We ran r2SCAN with HSE06 band edges on a S vacancy in monoclinic ZnMg₂S₃ (Cc) (4a position with (x, y, z) = (0.38, 0.08, 0.13)) and found that its ZPL energy for hole capture by the 0 charge state is 2.09 eV, its relaxation energy E_rel (hole capture, initial charge 0) is 1.42 eV, its average phonon energy ⟨ħω⟩ for hole trapping at a defect of charge 0 is 20 meV, its lower bound on the Huang–Rhys factor S for hole capture in charge state 0 is 72.4, its classical energy barrier for hole capture by multiphonon emission at charge 0 is 0.08 eV and its emission peak energy for radiative hole capture in charge state 0 is 0.67 eV.